Calculated properties

In-Ga-O in the amorphous phase (In:Ga at. ratio 1:2), Ga atom (bonded to 5 O; 3.33 Å from the defect) at an O vacancy (charge +2; the missing O was bonded to 2 In and 1 Ga; nearest metals In at 2.1 Å, Ga at 2.2 Å, In at 2.5 Å, In at 2.9 Å and In at 3.1 Å) / r2SCAN meta-GGA (remark: not checked against measurements; a learned potential made the glass; includes a lasting rearrangement of the glass; without the cell's charged background, about 0.2 eV higher per unit of positive charge; with the core hole its sign may differ) / initial-state Ga 1s core-level shift (CLS) from the mean Ga binding energy in the defect-free film: 0.33 eV / defect-induced initial-state shift in the Ga 1s binding energy of the same atom: 0.32 eV
amorphous Ga-Zn oxide (Ga:Zn = 2:1), Ga atom (neighbours O at 1.80, 1.86, 1.86 and 1.98 Å; nearest metal Ga at 2.99 Å; 2.76 Å from the defect) at an O vacancy (charge +2; the missing O was bonded to 2 Ga and 1 Zn; nearest metals Zn at 1.9 Å, Ga at 2.5 Å, Ga at 2.8 Å, Ga at 2.8 Å and Ga at 3.2 Å) / r2SCAN meta-GGA (remark: not checked against measurements; a learned potential made the glass; without the cell's charged background, about 0.2 eV higher per unit of positive charge; with the core hole its sign may differ) / initial-state Ga 1s core-level shift (CLS) from the mean Ga binding energy in the defect-free film: 0.38 eV / defect-induced initial-state shift in the Ga 1s binding energy of the same atom: 0.37 eV